First-principles data

| compound | case | theory | remark | (+1/0) charge transition level above the VBM of In₀.₅Ga₀.₅As [eV] |
|---|---|---|---|---|
| O vacancy with added N near the interface of Al₂O₃ on cation-terminated In₀.₅Ga₀.₅As(001) | 0.1 Å into In₀.₅Ga₀.₅As from interface 1 (cation-terminated top (001) face of In₀.₅Ga₀.₅As, in contact with Al₂O₃) | hybrid DFT (HSE06) | one site in one model; one charge is only metastable; includes a wider rearrangement of the stack; this method missed its lab check | 0.59 |